| Crystal | System | Functional | Remark | ¹⁷⁷Hf isotropic hyperfine parameter a_iso [MHz] | ¹⁷⁷Hf anisotropic hyperfine parameter b (A∥ = a + 2b) [MHz] |
|---|---|---|---|---|---|
| monoclinic hafnium oxide | Ca_Hf defect, charge -1, spin 1/2, about C1 symmetry, nucleus: Hf with 7 O at 2.04 to 2.20 Å, 2.09 Å from the atom with the most spin | DD-PBE0 on HSE06 geometries | this charge is never the stable one; the isotropic part lacks core polarization | -21.2 | -0.78 |